Compound	Space group	System	Theory	E_vac − E_VBM [eV]
WMoTe4	Pmma, no. 51	two-dimensional crystal, 2 ML	revTPSS	4.80
CuInSSe	R3m, no. 160	(11-20) facet, film thickness 8.0 Å	GGA-PBE	4.80